Computed values

TiSiC2 [R3m, rhombohedral], +0.8% uniaxial strain along [0001]; r2SCAN+D3(BJ)-ATM (remark: without LO-TO splitting); highest Γ-point phonon frequency: 765 cm^-1